GGA-PBEsol gives a tungsten-on-scandium substitution in Mg₆LaSc (P4/mmm) (1 in 4) a substitutional energy of 3.29 eV.
r²SCAN+rVV10 gives a neutral zinc-site vacancy (site 1 of 2) in MgCdZn₂O₄ (I4̄) (32-atom cell, from the pure elements) (remark: doubtful: it includes the strain energy of another functional's geometry) an E_f of 6.20 eV.
GGA-PBEsol gives an indium-on-titanium substitution in B11 TiAu (1 in 16) a substitutional energy of 0.92 eV.
optB88-vdW gives the (100) MoAs₂ surface (Cmc2₁) (9.7 Å film) a vacuum work function of 4.12 eV.
MGGAC gives Be₄Sn₄P₆BiSb (P1) a conduction-band effective mass of 0.47 m₀.
MACE-MPA-0 (machine-learned potential) predicts that Cs₂OsCl₆ (Fm3̄m) has a cell volume per atom of 33.3 Å³ per atom.
MGGAC gives Pd₂NiGe₄ (R3̄m) a density of states N(E) averaged over approximately E_F ± 0.2 eV of 0.368 states/eV per atom.
HSE03 predicts that the (001) Ta₂Mn surface (I4/mmm) (19.3 Å film) (remark: doubtful: it includes the strain energy of another functional's geometry) has a specific surface energy of 3.35 J/m^2.